Simulation summary

r²SCAN+rVV10 predicts that F-43m AlP(100) on P63mc ZnO(11-20) has a work of separation of 2.88 J m⁻², a shortest nearest-neighbor distance across the interface of 1.79 Å and an interfacial dipole shift of 1.72 eV.
r²SCAN+rVV10 with HSE06 band edges gives F-43m GaAs(100) on Pnma Sr2Si(001) a valence band offset of GaAs with respect to Sr2Si of -0.0680 eV and a conduction band offset of GaAs with respect to Sr2Si of 0.446 eV.
r²SCAN+rVV10 predicts that the (11-20) face of Ti5CuBi3 (P63/mcm, no. 193) has a work function of 4.1 eV.
r²SCAN+rVV10 gives NiF2(100) deposited on hexagonal MoTe2(0001) a work of separation of 0.319 J m⁻², a shortest nearest-neighbor distance across the interface of 3.28 Å and an interfacial dipole shift of 0.459 eV.